Compound	Symmetry	System	Method	Remark	Result
Zn4Te3Se	P-43m	Ag at an interstitial site	r²SCAN+rVV10	may include the filling of a band	Ag binding energy (one added atom) -2.25 eV
In2GeSe	I-42d	-	DFT-HSE06	-	E_f -0.30 eV/atom
Ir6ZnGa5	Immm	-	DFT-r2SCAN	-	shear modulus of elasticity 97 GPa; elastic modulus 256 GPa
Ti36In18CN17	P-3m1	spin-restricted	DFT-r2SCAN	-	E_f -1.19 eV/atom
NaZr2Cl6F2	Immm	-	r²SCAN+rVV10	-	average volume per atom 23.4 Å^3/atom
PdV2O6	C2/c	-	r²SCAN+U+rVV10	-	shear modulus of elasticity 21 GPa; elastic modulus 56 GPa
LaV47N24	Cm	(110) slab	DFT-r2SCAN	-	γ_surf 2.50 J m-2
La3Ir3O11	Pn-3	-	DFT-r2SCAN	the magnetic order is undecided	magnetization M 0.03 μ_B/atom
CdZn4Se4S	Imm2	(152) slab	DFT-r2SCAN	-	γ_surf 0.43 J m-2
Cu7AgP16	P1	-	DFT-r2SCAN	-	optical dielectric constant calculated with r2SCAN 14.35
Na3MoO4	Pmn21	-	r²SCAN+U	-	energy to create one oxygen vacancy on a crystal facet 4.43 eV
Sm2OS2	P21/c	-	DFT-HSE06	-	theoretical density 6.16 g/cm3; formation energy ΔEcp relative to the most competing phases 4 meV per atom
YFe4Ge2	P42/mnm	-	DFT-r2SCAN	-	average volume per atom 15.2 Å^3/atom
CeYbSe3	Cmcm	-	r²SCAN+rVV10	-	E_f -2.08 eV/atom
Bi2Se2S	R-3m	-	DFT-HSE06	-	calculated minimum direct band gap 0.66 eV
DyCu2Ge2	I4/mmm	-	DFT-PBEsol	-	theoretical density 8.90 g/cm3; formation energy ΔEcp relative to the most competing phases -46 meV per atom; total DOS at the Fermi energy 0.23 per eV per atom
BeCdSi2P4	I-4	-	r²SCAN+rVV10	-	elongation of the crystal's equilibrium form 1.14; equilibrium crystal shape (ECS) flatness 1; weighted surface energy γ̄ (Wulff shape) 1.09 J m-2; 5 nm particle formation energy -0.157 eV/atom; sphericity (Wulff construction) 0.94
zirconium molybdate	C2/m	Mo interstitial	the study of a defect in HSE06 (with r²SCAN+rVV10's lattice and size correction)	-	min(ET − EV, EC − ET) for the deepest defect level in HSE06 2.16 eV
TaNb4B6	Amm2	-	DFT-r2SCAN	-	shear modulus of elasticity 218 GPa; elastic modulus 521 GPa
In2GeS4	C2/m	-	DFT-HSE06	-	calculated band gap 1.15 eV
Pb2TeO5	C2/c	-	DFT-HSE06	-	calculated band gap 3.38 eV
Mg2ZrO4	P4122	-	DFT-HSE06	-	calculated minimum direct band gap 6.38 eV; theoretical density 4.11 g/cm3; formation energy ΔEcp relative to the most competing phases 50 meV per atom
rock-salt SrSe	Fm-3m	-	the study of doping limits (r²SCAN, against HSE06's band edges)	-	upper limit of the Fermi level under n-type doping, measured down from the CBM -1.32 eV; p-type doping limit above the VBM -0.50 eV
wadeite-type Rb2SnSi3O9	-	(10-10) slab	band alignment in G0W0 (on r²SCAN's bands)	-	ionisation energy of the most stable surface (G₀W₀) 8.61 eV; G0W0 electron affinity of the most stable surface 1.09 eV